{"compound": "slab model of the monoclinic Hf0.5Zr0.5O2 (-111) surface (P21/c, free-standing, 6 cation layers)", "system": "Hf and Zr in alternate planes, bare, doped with 2 In for Hf and 1 O vacancy per 44 Å² cell, dopants in the second cation layer", "method": "one-shot HSE06 on r2SCAN+rVV10 orbitals and geometries", "remark": "not checked against measurements; includes a move of the O vacancy to the surface", "incorporation energy per In dopant from C-type In2O3, with monoclinic HfO2 as by-product [eV per In]": 0.721}